Within HSEsol, a sheet of SnGeS4 is found to have an ionization energy of 7.19 eV.
Within DFT-LDA, a sheet of Bi3InSe3Te3 is found to have an ionization energy of 5.84 eV.
A sheet of Bi2Te2S was studied in DFT (PBE), where its ionization energy equals 5.46 eV.
Within PW91, a sheet of WSeTe is found to have an ionization energy of 4.88 eV.
Within DFT (PBE), a sheet of ordered PbS$_{0.5}$Se$_{0.5}$ (ε$_{yy}$ = +2%, other strain components zero, y in-plane and ⊥ shortest lattice vector) (remark: doubtful) is found to have an ionization energy of 4.49 eV.
A sheet of Ga2SeS was studied in DFT (r2SCAN) (remark: doubtful), where its ionization energy equals 5.73 eV.
A sheet of Li4OI2 (+1.5% biaxial strain in its plane) was studied in hybrid DFT (HSE06), where its ionization energy equals 6.67 eV.
A sheet of GaS (gallium monosulfide) was studied in MS2, where its ionization energy equals 6.50 eV.
A sheet of NiClI was studied in DFT (r2SCAN) (remark: doubtful), where its ionization energy equals 5.18 eV.
Within DFT (r2SCAN), a sheet of BiSbTe$_{3}$ is found to have an ionization energy of 5.42 eV.
Within optB88-vdW, a sheet of ordered AsSbS$_{0.5}$Te$_{2.5}$ (remark: doubtful) is found to have an ionization energy of 5.48 eV.
Within DFT (PBE), a sheet of GeSSe (+2.4% uniaxial strain in its plane, at right angles to a shortest lattice vector, other dimensions held) (remark: doubtful) is found to have an ionization energy of 5.74 eV.
A sheet of MoSe$_{2}$ (molybdenum(IV) selenide) was studied in revPBE, where its ionization energy equals 5.25 eV.
Within DFT-LDA, a sheet of ordered In$_{0.5}$Ga$_{0.5}$S$_{0.5}$Se$_{0.5}$ (under an in-plane biaxial strain of +1.5%) is found to have an ionization energy of 6.15 eV.
A sheet of PtSnS$_{4}$ was studied in DFT (PBE), where its ionization energy equals 6.11 eV.
A sheet of ordered W$_{0.5}$Mo$_{0.5}$S$_{2}$ (uniaxial strain of +2% in the sheet plane, transverse to the shortest primitive vector) was studied in DFT (PBE), where its ionization energy equals 5.72 eV.
Within SCAN, a sheet of ordered AsSbS$_{1.5}$Te$_{1.5}$ is found to have an ionization energy of 4.93 eV.
Within DFT (PBE), a sheet of GeS (germanium(II) sulfide) (under an in-plane biaxial strain of +2.4%) (remark: doubtful: it relaxed to a cell whose proportions differ from the given one's by over 8%) is found to have an ionization energy of 5.17 eV.
Within DFT (PBE), a sheet of InBiPCl (remark: doubtful) is found to have an ionization energy of 5.38 eV.
Within hybrid DFT (HSE06), a sheet of TiBr$_{2}$ (titanium(II) bromide) (uniaxially strained by -1.2% along a shortest lattice vector) is found to have an ionization energy of 4.89 eV.
Within SCAN, a sheet of HfPtSe$_{4}$ is found to have an ionization energy of 5.47 eV.
Within DFT (PBE), a sheet of GaN (gallium(III) nitride) is found to have an ionization energy of 5.30 eV.
Within DFT-LDA, a sheet of NbS2Br2 is found to have an ionization energy of 5.85 eV.
Within vdW-DF, a sheet of W$_{2}$HfS$_{3}$Se$_{3}$ (remark: doubtful) is found to have an ionization energy of 5.81 eV.
Within DFT (PBEsol), a sheet of Bi$_{3}$SbTe$_{6}$ (under an in-plane biaxial strain of +1.5%) is found to have an ionization energy of 5.32 eV.
Within PBE+D2, a sheet of GeSb2Te4 (remark: doubtful) is found to have an ionization energy of 5.07 eV.
Within HSEsol, a sheet of ZrSSe (remark: doubtful) is found to have an ionization energy of 6.26 eV.
Within DFT (PBE), a sheet of Sn3GeSe4 (remark: doubtful) is found to have an ionization energy of 4.45 eV.
Within PBE+D3, a sheet of ordered InSe$_{0.5}$S$_{0.5}$ (uniaxially strained by +4.8% along a shortest lattice vector) (remark: doubtful) is found to have an ionization energy of 6.03 eV.
Within PBE+SOC, a sheet of ordered Sn$_{0.25}$Ge$_{0.75}$Se (under an in-plane biaxial strain of -0.8%) (remark: doubtful) is found to have an ionization energy of 4.30 eV.
Within DFT (PBE), a sheet of W3S5Se (+2.25% uniaxial strain along a shortest lattice vector) (remark: doubtful) is found to have an ionization energy of 5.41 eV.
Within HSE03, a sheet of TiSnS$_{2}$Se$_{2}$ (lattice parameters set to HfSnS$_{2}$Se$_{2}$ values) (remark: doubtful: this k-mesh is coarse for a metal) is found to have an ionization energy of 6.44 eV.